compound	case	theory	remark	net atomic charge on the attacked Ta (Bader) [e]	Bader charge q(O) of the leaving atom [e]	Bader charge on the F atom of the molecule [e]	Bader charge on the transferred H atom [e]
Ta2O5 with an amorphous structure	reaction Ta-O + HF → Ta-F + H-O of one molecule with one Ta-O bond, transition state for attack on a representative 1.84 Å Ta–O bond, attacked Ta coordinated by 6 O, leaving O by 2 Ta at 145° to that bond	r2SCAN+rVV10	a learned potential made the glass; other bonds change too; the attacked bond doesn't fully break; a higher saddle may lie on the way	2.95	-1.23	-0.73	0.68